Simulation summary

We ran r2SCAN meta-GGA on the (001) surface of MnCo5Ga6 in Immm (12.0 Å film) and found that its work function φ is 4.61 eV.
We ran HISS on the (100) surface of Sr2CuO2ClI in I4mm (9.9 Å film) and found that its theoretical electronic band gap is 0.00 eV.
When neutral interstitial palladium in Y2PdAu3Ga4 in P-4m2 (30-atom supercell, elemental reference states) is calculated with r2SCAN+rVV10, the energy of formation is 0.68 eV.
When a neutral vacancy on the nitrogen sublattice (next to 4 Sc and 2 Ti) in Sc3TiN4 in Cmmm (supercell of 32 atoms) is calculated with GGA-PBEsol, the D(E) averaged from about 0.4 eV below to about 0.4 eV above EF is 0.222 states/eV per atom.